Simulation summary

compound & space group & system & method & remark & result \\
\hline
3R-WS2 & R3m & electrons & r2SCAN+SOC & The undoped crystal's own electrons and holes change the coefficient by 10 μV/K or more up to 10¹⁸ per cm³ at 900 K, and the second set's often at heavier doping and lower temperature too. Those values hang on the gap, and on giving electrons and holes the same relaxation time. r2SCAN usually makes a gap too narrow. HSE06 gives these bands a gap of 1.45 eV & maximum power factor per unit relaxation time (PF/τ) at 300 K 23 ×10¹⁰ W/(m K² s); maximum power factor per unit relaxation time (PF/τ) at 600 K 66 ×10¹⁰ W/(m K² s); maximum power factor per unit relaxation time (PF/τ) at 900 K 110 ×10¹⁰ W/(m K² s) \\
ordered GeTe$_{0.25}$Se$_{0.75}$ & Pmn2$_1$ & holes & HSE06+SOC & - & maximum power factor per unit relaxation time (PF/τ) at 300 K 21 ×10¹⁰ W/(m K² s); maximum power factor per unit relaxation time (PF/τ) at 600 K 63 ×10¹⁰ W/(m K² s); maximum power factor per unit relaxation time (PF/τ) at 900 K 96 ×10¹⁰ W/(m K² s) \\
Ba5Sn3 & I4/mcm & holes & HSE06+SOC & - & maximum power factor per unit relaxation time (PF/τ) at 300 K 5.4 ×10¹⁰ W/(m K² s); maximum power factor per unit relaxation time (PF/τ) at 600 K 9.8 ×10¹⁰ W/(m K² s); maximum power factor per unit relaxation time (PF/τ) at 900 K 7.5 ×10¹⁰ W/(m K² s) \\
Bi(SO$_4$)F & C2/m & negative charge carriers (e⁻) & r2SCAN+SOC & - & maximum power factor per unit relaxation time (PF/τ) at 300 K 9.6 ×10¹⁰ W/(m K² s); maximum power factor per unit relaxation time (PF/τ) at 600 K 21 ×10¹⁰ W/(m K² s); maximum power factor per unit relaxation time (PF/τ) at 900 K 32 ×10¹⁰ W/(m K² s) \\
ZnIn2Se3S & P1 & holes & r2SCAN+SOC & - & (PF/τ)_max (300 K, abs(S) ≥ 100 μV/K) 9.2 ×10¹⁰ W/(m K² s) \\
SrGaAsO & P6$_3$mc & negative charge carriers (e⁻) & HSE06+SOC & - & (PF/τ)_max (300 K, abs(S) ≥ 100 μV/K) 7.1 ×10¹⁰ W/(m K² s); (PF/τ)_max (600 K, abs(S) ≥ 100 μV/K) 27 ×10¹⁰ W/(m K² s); (PF/τ)_max (900 K, abs(S) ≥ 100 μV/K) 89 ×10¹⁰ W/(m K² s) \\
ordered Hg$_{0.25}$Zn$_{0.75}$O & Pmn2$_1$ & negative charge carriers (e⁻) & r2SCAN+SOC & The undoped crystal's own electrons and holes change the coefficient by 10 μV/K or more up to 10¹⁸ per cm³ at 300 K, up to 10¹⁹ at 600 K and up to 10¹⁹ at 900 K, and the second set's often at heavier doping and lower temperature too. Those values hang on the gap, and on giving electrons and holes the same relaxation time. r2SCAN usually makes a gap too narrow. HSE06 gives these bands a gap of 1.22 eV & (PF/τ)_max (300 K, abs(S) ≥ 100 μV/K) 0.82 ×10¹⁰ W/(m K² s); (PF/τ)_max (600 K, abs(S) ≥ 100 μV/K) 2.6 ×10¹⁰ W/(m K² s); (PF/τ)_max (900 K, abs(S) ≥ 100 μV/K) 5.2 ×10¹⁰ W/(m K² s) \\
AgCd$_2$InSe$_4$ (silver cadmium indium selenide) & I$\bar{4}$2m & negative charge carriers (e⁻) & r2SCAN+SOC & The undoped crystal's own electrons and holes change the coefficient by 10 μV/K or more up to 10¹⁸ per cm³ at 900 K, and the second set's often at heavier doping and lower temperature too. Those values hang on the gap, and on giving electrons and holes the same relaxation time. r2SCAN usually makes a gap too narrow. HSE06 gives these bands a gap of 1.13 eV & maximum power factor per unit relaxation time (PF/τ) at 300 K 1.1 ×10¹⁰ W/(m K² s); maximum power factor per unit relaxation time (PF/τ) at 600 K 3.0 ×10¹⁰ W/(m K² s); maximum power factor per unit relaxation time (PF/τ) at 900 K 5.6 ×10¹⁰ W/(m K² s) \\
Sr(SCN)$_2$ (strontium thiocyanate) & C2/c & holes & HSE06+SOC & - & maximum power factor per unit relaxation time (PF/τ) at 300 K 13 ×10¹⁰ W/(m K² s); maximum power factor per unit relaxation time (PF/τ) at 600 K 21 ×10¹⁰ W/(m K² s); maximum power factor per unit relaxation time (PF/τ) at 900 K 24 ×10¹⁰ W/(m K² s) \\
MgSc$_2$HfS$_6$ (magnesium scandium hafnium sulfide) & R3 & negative charge carriers (e⁻) & r2SCAN+SOC & - & maximum power factor per unit relaxation time (PF/τ) at 300 K 23 ×10¹⁰ W/(m K² s); maximum power factor per unit relaxation time (PF/τ) at 600 K 42 ×10¹⁰ W/(m K² s); maximum power factor per unit relaxation time (PF/τ) at 900 K 50 ×10¹⁰ W/(m K² s) \\
AgRhF$_4$ (silver rhodium fluoride) & P2$_1$/c & negative charge carriers (e⁻) & HSE06+SOC & - & maximum power factor per unit relaxation time (PF/τ) at 300 K 9.3 ×10¹⁰ W/(m K² s); maximum power factor per unit relaxation time (PF/τ) at 600 K 19 ×10¹⁰ W/(m K² s); maximum power factor per unit relaxation time (PF/τ) at 900 K 29 ×10¹⁰ W/(m K² s) \\
ordered SnSe$_{0.25}$S$_{0.75}$ & Pm & negative charge carriers (e⁻) & HSE06+SOC & - & maximum power factor per unit relaxation time (PF/τ) at 300 K 12 ×10¹⁰ W/(m K² s); maximum power factor per unit relaxation time (PF/τ) at 600 K 41 ×10¹⁰ W/(m K² s); maximum power factor per unit relaxation time (PF/τ) at 900 K 75 ×10¹⁰ W/(m K² s) \\